DFT results

When C14H15BrN2O4 [P21] is calculated with r2SCAN+rVV10, the nearest neighbours (H–O) is 1.00 Å, the nearest neighbours (C–H) is 1.08 Å, the nearest neighbours (C–N) is 1.15 Å, the nearest neighbours (C–O) is 1.21 Å, the nearest neighbours (C–C) is 1.39 Å and the nearest neighbours (C–Br) is 1.91 Å.
We ran r²SCAN on Sr2CuNpO6 [C2/m] and found that its nearest neighbours (Cu–O) is 1.96 Å, its nearest neighbours (Np–O) is 1.98 Å and its nearest neighbours (Sr–O) is 2.48 Å.